Computed values

formula & symmetry & method & real part of the relative permittivity at 633 nm & imaginary part of the relative permittivity at 633 nm \\
\hline
Al2V2Nb & C2/m & DFT (r2SCAN) & 1.7 & 23 \\
AlPd2Sr2 & C2/c & DFT (r2SCAN) & -8.6 & 12 \\